First-principles data

We ran r2SCAN on an As vacancy near the interface of pseudomorphic In0.5Ga0.5As on InP(001) (9.6 Å into the In0.5Ga0.5As from interface 2, at a site bonded to 2 Ga + 2 In) (remark: one site in one model; shallow levels aren't counted) and found that its q (E_VBM ≤ E_F ≤ E_CBM, In0.5Ga0.5As) is 1 e. When an As dangling bond (backed by one Al, one Ga and one In) with added OH near the interface of Al2O3 on As-terminated In0.5Ga0.5As(001) (1.1 Å into the In0.5Ga0.5As from interface 1, the upper As-terminated (001) face of In0.5Ga0.5As against Al2O3) is calculated with r2SCAN (remark: one site in one model; shallow levels aren't counted; a lower structure may be missing; the passivant doesn't stay bonded at the defect; the defect moves or rebonds away from this site), the q (E_VBM ≤ E_F ≤ E_CBM, In0.5Ga0.5As) is 0.00 e.